balanced reaction W(CH3)6(g) + 6 H2O2(g) ⟶ W(s) + 15 H2(g) + 6 CO2(g) by r2SCAN+rVV10//rev-vdW-DF2 (remark: this method missed its lab check, putting depositions too far uphill) -> ΔE_elec of reaction -15.33 eV, Gibbs free energy of reaction at 200 °C and 1 bar partial pressure of each gas -25.61 eV, Gibbs free energy of reaction at 300 °C and 1 bar partial pressure of each gas -27.21 eV, Gibbs free energy of reaction at 400 °C and 1 bar partial pressure of each gas -28.82 eV
the reaction H2* → 2 H* on Mo(321) precovered with 1.8 C6H6 per nm², 1.67 nm² cell by rev-vdW-DF2 (remark: not checked against measurements; it may split as it lands) -> ΔE_rxn (species adsorbed separately) -1.14 eV